Calculated properties

| Compound | Case | Functional | Remark | Binding energy of the Ir 4f7/2 photoemission line (zero at the Fermi level, calibrated using one measured line) [eV] | Ir 4f7/2 binding energy shift relative to the substrate peak [eV] |
|---|---|---|---|---|---|
| Ir(111) slab with a p(2×2) array of O adatoms in threefold fcc positions (¼ monolayer) | surface Ir atom (bonded to H and 9 Ir; 1.2 Å below the adsorbate-free surface's top heavy atom) beside intact adsorbed SiH3(NEt2), θ = 0.98 nm⁻² | RPBE ΔSCF on r2SCAN+rVV10 geometries | its lab check passed, but had no case like this; at best metastable, as a reacted form is lower | 60.31 | -0.49 |